{"compound": "ordered Ge₀.₅Si₀.₅C", "space_group": "P6₃mc", "method": "PBEsol", "a-axis length [Å]": 3.151, "lattice constant c [Å]": 10.32}
{"compound": "VB", "system": "(001) film, about 9 Å thick", "method": "PBEsol", "E_vac − E_F [eV]": 4.1}
{"compound": "CaMgGe₂Si₂", "space_group": "R3m", "method": "PBEsol", "computed energy gap [eV]": 0.0}
{"compound": "α-AuTi₃(111)", "space_group": "Pm-3m", "system": "9.3 Å slab", "method": "PBE", "surface energy γ [J m⁻²]": 1.8}
{"compound": "PbSiGe₂", "space_group": "P3m1", "system": "neutral Si monovacancy, 36-site supercell, all Δμ = 0 relative to the elemental phases", "method": "PBE", "ΔE_f [eV]": 0.0}
{"compound": "cubic SrTiO3", "space_group": "Pm-3m", "system": "Y substituting for Sr, 1 in 8", "method": "rSCAN", "remark": "doubtful: it includes the strain energy of another functional's geometry", "ΔE_sub [eV]": -0.2}
{"compound": "Ti₂InC", "space_group": "P6₃/mmc", "system": "neutral C monovacancy, 32-site supercell, all Δμ = 0 relative to the elemental phases", "method": "PBEsol", "ΔE_f [eV]": 3.4}
{"compound": "alpha-Ga₂O₃", "space_group": "R-3c", "system": "neutral Ga monovacancy, 40-atom cell, O-rich growth conditions", "method": "MACE-MPA-0 (machine-learned potential)", "ΔE_f [eV]": 4.1}
{"compound": "Cr₂In", "space_group": "I4/mmm", "method": "r2SCAN", "DOS within ~0.2 eV of E_F [states/eV per atom]": 0.776, "mean Fermi velocity ⟨v_F⟩ [10⁵ m/s]": 3.426}
{"compound": "SiO₂", "space_group": "Pna2₁", "system": "neutral O interstitial, calculated in a cell of 24 atoms", "method": "PBEsol", "computed width of the largest electronic gap close to E_F [eV]": 4.323, "computed highest occupied to lowest unoccupied eigenvalue gap [eV]": 4.323, "observed": "undoped SiO2 (phase not stated): band gap = 9.0 eV (300 K)"}
{"compound": "ordered Cd₀.₅Hg₀.₅Te", "space_group": "R3m", "system": "Sb at the Te position (next to 3 Cd and 1 Hg), site fraction 1/14", "method": "rev-vdW-DF2", "remark": "doubtful", "total spin magnetic moment of the cell [Bohr magnetons]": 0.002, "highest spin magnetic moment among all atomic sites [Bohr magnetons]": 0.000}
{"compound": "B2 BeCo", "system": "As at the Be position, site fraction 1/16", "method": "PBEsol", "ΔE_sub [eV]": -0.3}